Simulation summary

Within LDA, Sn<sub>3</sub>SrTe<sub>4</sub> (space group Pm-3m, cubic) (remark: doubtful) is found to have a ΔE<sub>mix</sub> vs. Fm-3m SnTe and Fm-3m SrTe of 33.28 meV per atom.
SnSr<sub>3</sub>Te<sub>4</sub> (space group Pm-3m, cubic) was studied in PET-OMAD-S (machine-learned potential) (remark: doubtful: the cell and its end members may not have kept one structure), where its ΔE<sub>mix</sub> vs. Fm-3m SnTe and Fm-3m SrTe equals 15.06 meV per atom.